formula & case & theory & remark & shortest Cl–Si bond length between adsorbate and surface [Å] \\
\hline
chlorine adatom on Si-terminated NbSi$_2$(10-12) bearing 9.1 preadsorbed chlorine atoms per square nanometre & in-plane cell area 1.53 nm² & rev-vdW-DF2 & the surface itself rearranges; the layer rearranges into a higher form than its reference, and a lower one may exist; the layer has a lower arrangement that the search missed; the search may have missed a lower arrangement of the layer; may include a further rebuilding of the surface & 2.06 \\